amorphous As₂Se₃ network, one H2O molecule, TS geometry at one supercell's bottleneck, centred 1.99 Å from the nearest atom of the empty host, with a closest H–Se contact of 2.32 Å | r2SCAN+rVV10 (remark: a learned potential made the glass; one of the path's saddles is unconfirmed, so the barrier may be too low; a lower path may be missing) | ω_harm of the guest (highest mode, fixed host): 3670 cm^-1 | ω_harm of the guest (2nd highest mode, fixed host): 3570 cm^-1 | ω_harm of the guest (3rd highest mode, fixed host): 1590 cm^-1 | 4th highest harmonic vibrational wavenumber of the guest in the rigid glass: 430 cm^-1 | 5th highest harmonic vibrational wavenumber of the guest in the rigid glass: 370 cm^-1 | 6th highest harmonic vibrational wavenumber of the guest in the rigid glass: 300 cm^-1